First-principles data

anti-Ruddlesden–Popper Ca$_{4}$Bi$_{2}$O, +1% [100] uniaxial strain / r²SCAN / volume: 27 Å³/atom
orthorhombic Mo$_{2}$RuNiSi$_{2}$ (Ima2) / PBEsol / volume: 15 Å³/atom
Hg2Sn2Se3Te (Amm2) / r2SCAN+rVV10 / volume: 27 Å³/atom
orthorhombic TaTiCo$_{6}$ (Pmm2), biaxial ε$_{∥}$ = -2%, (001) plane / r²SCAN (remark: doubtful) / volume: 12 Å³/atom